At the r²SCAN+U level, Mn2HfTaO8 (space group Cmmm) shows a max. atomic-sphere spin moment m_s of 3.07 μ_B.